DFT results

Mo2Ti3Mn (R-3m), on the lattice of Ta2Ti3Mn | PBEsol | lowest optical phonon frequency at Γ (imaginary shown as negative) 20.16 cm^-1
trigonal ordered HgS0.75Te0.25 (P3m1) | PBEsol | bulk modulus K 53 GPa
tetragonal CaNi4GeP2 (P4/mmm) | HSE06 (remark: without LO-TO splitting) | top zone-centre optical mode 386 cm^-1
tetragonal K4TlF5 (I4) | LMBJ (remark: doubtful) | harmonic mean of the directional hole effective masses 1.562 m0
trigonal Zr4TiMoN6 (P3m1) | HSE06 | theoretical band gap 0.00 eV
CrF6 (R-3), at 2 GPa | r²SCAN+rVV10 (remark: without LO-TO splitting) | top zone-centre optical mode 726 cm^-1
orthorhombic Ba2HfTiRh2As4 (C222), lattice fixed to that of Ba2HfTiRh2P4 | r²SCAN | electronic density of states near the Fermi level (within about 0.2 eV) 0.393 states/eV per atom
tetragonal Mn4GaC (I422) | LDA (remark: not the ground state; doubtful) | electronic density of states near the Fermi level (within about 0.2 eV) 0.949 states/eV per atom
trigonal Ni2Zn2Ge (P-3m1) | vdW-DF3-opt2 | electronic density of states near the Fermi level (within about 0.2 eV) 0.438 states/eV per atom
monoclinic K2PbSTe (P21/m), under +2.4% shear between [100] and [010] | PBEsol (remark: without LO-TO splitting) | top zone-centre optical mode 285 cm^-1
TaCuAl2 (P4/mmm) | PBEsol | elastic-constant Debye temperature TD 448.1 K
hexagonal ZrSiC2 (P63mc), (0001) biaxial strain, ε = -1.5% | HSE06 | cell volume per atom 12.9 Å^3/atom